Computed values

| compound | case | functional | remark | activation barrier relative to the adsorbed reactant [eV] |
|---|---|---|---|---|
| reaction Ru(C6H6)(chd)* → Ru(chd)* + C6H6* on Ru(10-15) precovered with 5.9 CO per nm² | 1.69 nm² cell, chd: 1,3-cyclohexadiene | optB88-vdW//rev-vdW-DF2 | the same calculation in rev-vdW-DF2 missed its lab check on clean surfaces' barriers; an adsorbate's ring lies on the surface, and has nearly left its metal; the barrier may be too high, as the path starts above the reactants' lowest state | 0.57 |